Calculated properties

## one F atom replacing one O atom in a-InGaZnO₄ at a reduced density of 5.53 g/cm³, charge -1, as a fluoride ion, with two electrons trapped near it, with F bonded to Ga at 1.84 Å, In at 2.45 Å
r2SCAN meta-GGA results
remark: a learned potential made the glass; in a larger cell the conduction band may take its electrons
highest harmonic wavenumber of the defect's atoms, with the host held: 476 cm-1
Bader charge of that F: -0.79 e